Simulation summary

r2SCAN predicts that the LuNbC₂ (101̄4) surface [No. 166] has a work function of 4.0 eV. r2SCAN gives Pu2Cu7 [R-3m] a magnetic moment of 1.3 μB/atom. a search for surface states (r2SCAN) predicts that As₄Se₄ [No. 14] (remark: may differ on a face or cut of like energy) has a theoretical band gap narrowing due to unoccupied surface states of 0.00 eV, a theoretical in-gap extent of occupied surface states above the bulk VBM of 0.00 eV and a theoretical combined extension of occupied and unoccupied surface states into the gap of 0.00 eV. r2SCAN gives BaBiO(BO₃) [No. 33] a magnetic moment of 0.0 μB/atom. r2SCAN gives HoPtIn [No. 189] a ρ of 12.34 g cm⁻³, an energy above the lowest-energy combination of other phases of -67 meV atom⁻¹ and a density of states at the Fermi energy of 0.78 per eV per atom. r2SCAN+rVV10 gives Hg5Br2 [C2/m] a shear modulus of 8 GPa and a Young modulus of 22 GPa. HSE06 with spin-orbit coupling where it matters, at 300 K predicts that diopside (CaMgSi₂O₆) [No. 15] has an electron density-of-states effective mass (HSE06) of 0.44 mₑ. r2SCAN gives an interstitial F atom (Fᵢ) in Gd₂ZrO₅ [No. 63] (remark: with the framework broken) an interstitial fluorine binding energy of 1.52 eV.